Calculated properties

1. ordered Sn$_{0.25}$Ge$_{0.75}$ (P3m1): DFT (LDA) calculated band gap 0.00 eV
2. Co$_2$Ni (Cm), uniaxial strain ∥ [001]: +1%: DFT-PBEsol calculated band gap 0.00 eV
3. 3R-MoS2 (R3m): r²SCAN+rVV10 calculated band gap 1.02 eV
4. Mn3Co3Pt2 (P-4m2), +1% uniaxial strain along [001]: DFT-PBEsol calculated band gap 0.00 eV
5. TiSnS$_2$Se$_2$ (P3m1): SCAN calculated band gap 0.25 eV
6. anatase-type ZrO$_2$: DFT-PBEsol calculated band gap 3.90 eV; vs experimental value: ZrO2 (phase not stated): band gap 5.8 eV (gate oxide)
7. Co3NiSi8 (R-3m), +2% biaxial strain in the (10-10) plane: DFT-PBE calculated band gap 0.00 eV
8. Pd8Ge3Si (P-6m2), on the lattice of Ni8Ge3Si: LAK calculated band gap 0.00 eV